DFT results

extra Y atom in OSG (SiCOH) with a CH3:Si ratio of 1:3, total cell charge 0, mean over cells of the lowest-energy site by r2SCAN (remark: not checked against measurements; the glass is a bond-switching model) → solution energy referenced to bulk Y 0.50 eV, dissolution energy with respect to a free Y atom -3.61 eV
an extra Co atom in amorphous ZrSiO4, charge +3, Fermi level at mid-gap, mean over cells' lowest sites by r2SCAN (remark: not checked against measurements; a learned potential made the glass) → solution energy referenced to bulk Co 1.90 eV, dissolution energy with respect to a free Co atom -2.73 eV
an extra Ir atom in amorphous LaAlO3, charge +1, Fermi level at mid-gap, mean over cells' lowest sites by r2SCAN+rVV10 on r2SCAN geometries (remark: not checked against measurements; a learned potential made the glass) → solution energy referenced to bulk Ir 2.75 eV, dissolution energy with respect to a free Ir atom -4.82 eV
ruthenium dioxide [P4_2/mnm, no. 136], V_O–P complex, 3 O adjacent to P, host Ru shifted off the ideal sites, including the cost of creating the vacancy, P supplied by PH3 with H2 evolution, pure O as reference for the removed atom by PBEsol on rescaled r2SCAN geometries (remark: not checked against measurements; run without spin, though r2SCAN would give the crystal moments) → heat of solution without zero-point correction 2.19 eV, zero-point-corrected dissolution energy (zero-point term from r²SCAN) 2.07 eV
ruthenium monosilicide [Pm-3m, no. 221], Li_Ru defect by RPBE on r2SCAN geometries (remark: not checked against measurements) → dissolution energy of Li with elemental bulk Li and Ru as reference states 1.63 eV
single interstitial K atom in a-W64B20N16, geometry-optimized from the largest cavities, site average by PBEsol on r2SCAN geometries (remark: not checked against measurements; a learned potential made the glass) → solution energy referenced to bulk K 4.29 eV
TiAlN2 [I41/amd], Rh on Ti's site, an ordered alloy by PBEsol on r2SCAN geometries (remark: not checked against measurements) → dissolution energy of Rh with elemental bulk Rh and Ti as reference states 5.19 eV
tungsten carbide [P-6m2, no. 187], Ge_i defect by r2SCAN (remark: not checked against measurements; it pushes an atom of C off its site) → solution energy of Ge relative to bulk Ge 9.10 eV
one excess Co atom in amorphous Si-rich silicon nitride (SiN) hydrogenated to 13 at.% H, total cell charge 0, mean over cells of the lowest-energy site by DD-PBE0 on r2SCAN geometries (remark: not checked against measurements; the glass is a bond-switching model; the glass settled further in some cells) → dissolution energy with respect to a free Co atom -2.31 eV
purple plague [Fm-3m, no. 225], K_Al defect by PBEsol on r2SCAN geometries (remark: not checked against measurements; may not be converged with the cell's size) → dissolution energy of K with elemental bulk K and Al as reference states 3.23 eV
zirconium [P6_3/mmc, no. 194], Ir_i defect by RPBE on r2SCAN geometries (remark: not checked against measurements) → solution energy of Ir relative to bulk Ir 0.18 eV
Ta2AlC [P6_3/mmc, no. 194], Na_Al defect by RPBE on r2SCAN geometries (remark: not checked against measurements) → dissolution energy of Na with elemental bulk Na and Al as reference states 2.79 eV
platinum dialuminide [Fm-3m, no. 225], Hf_Al defect, rich limits from the elemental reference phases or the onset of spontaneous vacancy formation, neglecting secondary compound phases by optB86b-vdW on r2SCAN geometries (remark: not checked against measurements) → heat of solution of bulk hafnium at the Pt-rich limit -0.87 eV, heat of solution of bulk hafnium at the Al-rich limit 0.46 eV
one additional In atom in an amorphous SiOₓ network with x = 1.75, defect charge +1, E_F at mid-gap, mean over cells (lowest-energy site in each) by HSE06 on r2SCAN geometries (remark: not checked against measurements; the glass is a bond-switching model) → dissolution energy with respect to a free In atom -1.16 eV
osmium [P6_3/mmc, no. 194], Ti_Os defect by PBEsol on r2SCAN geometries (remark: not checked against measurements) → solution energy of Ti relative to bulk Ti -1.05 eV
tantalum carbide [Fm-3m, no. 225], Cd_Ta defect, rich limits from the elemental reference phases or the onset of spontaneous vacancy formation, neglecting secondary compound phases by r2SCAN (remark: not checked against measurements) → heat of solution of bulk cadmium at the Ta-rich limit 4.27 eV, heat of solution of bulk cadmium at the C-rich limit 3.64 eV